{"compound": "EuNi2Cu3Cd", "space_group": "Pnma", "method": "PBE+U", "magnetic moment [μ_B/atom]": 0.00}
{"compound": "CdMnTe2", "space_group": "P-3m1", "system": "-2% uniaxial strain along [0001]", "method": "DFT (LDA)", "magnetic moment [μ_B/atom]": 1.05}
{"compound": "Ca₂TiMnO₆", "space_group": "P4/mmm", "method": "DFT (LDA)", "magnetic moment [μ_B/atom]": 0.30}
{"compound": "MnRu₃Pt₂Pd₂", "space_group": "Pmmm", "system": "lattice parameters set to MnFe₃Pt₂Pd₂ values", "method": "DFT (LDA)", "magnetic moment [μ_B/atom]": 0.12}